formula	space group	functional	remark	electron effective mass [m₀]
Cd3Te2Cl2	I2_13	mBEEF	-	0.23
RbAlTe2 (rubidium aluminum telluride)	I4/mcm	DFT-LDA	-	0.32
CuInSiTe4	I-4	v2-sregTM	doubtful	0.27
Hg3Sb2Br2	P-1	r2SCAN+D3(BJ)	doubtful: the gap is so narrow that the bands may be inverted	0.14
MgLa2SiO6	R-3	r2SCAN meta-GGA	-	0.89
TiAs2S6	R3	r2SCAN+D3(BJ)	-	2.10
Na3TlI4 (sodium thallium iodide)	Cmmm	r2SCAN+D3(BJ)	-	0.48
Sr7MgSi4	P-43m	PBEsol+D3(BJ)	doubtful: the gap is so narrow that the bands may be inverted	0.18
SrCu2GeS2Se2	C2	HSE06 hybrid DFT	-	0.41
Au2CaSiS4	Pmn2_1	DFT (PBEsol)	-	0.36
AgCuHgSiTe4	I-4	HSE06 hybrid DFT	-	0.08
KIn3Br4 (potassium indium bromide)	Cmmm	rev-vdW-DF2	doubtful	0.32
CaMgTe2 (calcium magnesium telluride)	Cmcm	LMBJ	-	0.75
Ca2AuO2Br	R-3m	BLYP	-	0.64
InGaV2O8	C2/m	r2SCAN meta-GGA	doubtful	3.17
Mg2AlNO2	Cmc2_1	r2SCAN+D3(BJ)	-	0.33
LuTeCl	P4/nmm	rMS-RPBEl	-	0.36
LaSeF	P-6m2	DFT-LDA	-	0.30
SrMgC4	Cmmm	SCAN	-	0.50
K2TaSCl5	I4mm	N12	doubtful	1.64
CaTeO4	P2/c	r2SCAN+D3(BJ)-ATM	-	0.53
NaAgPtF6 (sodium silver platinum fluoride)	P312	r2SCAN meta-GGA	doubtful	3.71
LiRuCl6 (lithium ruthenium chloride)	R-3	r2SCAN meta-GGA	not the ground state; doubtful	0.97
GaAl2BSb4	Pm	r2SCAN meta-GGA	-	0.21